First-principles data

Cu$_4$OF$_5$ [P2/c] was studied in r2SCAN+U, where its formation energy from the elements equals -1.50 eV/atom. Within DFT-r2SCAN, CaTm$_2$S$_4$ [Pnma] is found to have an average Bader volume of Ca of 13.5 Å^3, an average Bader volume of Tm of 14.4 Å^3 and an average Bader volume of S of 29.5 Å^3. ScBe5 [P6/mmm] was studied in DFT-r2SCAN, where its cell volume per atom equals 10.4 Å³/atom. Within r2SCAN shifted to the HSE06 gap, BiWSbO$_6$ [C2] is found to have a refractive index n along [010] at λ = 589 nm of 2.32, a 589 nm refractive index for polarization 13° off the c-axis of 2.37 and an index of refraction at 589 nm along a principal axis tilted 13° from a of 2.39. Within DFT-r2SCAN, BaPt$_2$ZnSn [I-4m2] is found to have an average Bader volume of Ba of 24.9 Å^3, an average Bader volume of Pt of 26.7 Å^3, an average Bader volume of Zn of 15.0 Å^3 and an average Bader volume of Sn of 20.3 Å^3. Pt$_5$Al$_3$ [Pbam] was studied in DFT-r2SCAN (remark: metallic, and in good metals electrons carry most of the heat), where its bulk-to-shear modulus ratio equals 3.12, its longitudinal wave velocity equals 4.57 km/s, its shear-wave speed c$_s$ equals 2.17 km/s, its Debye-averaged speed of sound equals 2.44 km/s, its Debye temperature equals 298 K and its amorphous limit of the lattice thermal conductivity equals 0.83 W/m-K. Within DFT-r2SCAN, Ca$_7$Ni$_4$Ge$_{13}$ [P4/m] is found to have an ω$_p$ of 2.49 eV, an RMS Fermi velocity of 3.32 ×10⁵ m/s, a λ × ρ$_0$ of 27.9 ×10⁻¹⁶ Ω m², a min. plasma freq. of 1.90 eV, a largest principal plasma frequency of 3.39 eV and a resistivity–mean free path product along the best axis of 15.3 ×10⁻¹⁶ Ω m². Within DFT-HSE06, C$_5$H$_6$N$_2$O$_2$ [Ibam] is found to have a theoretical smallest direct gap of 4.48 eV and a bandgap calculated with spin–orbit coupling (SOC) of 4.46 eV.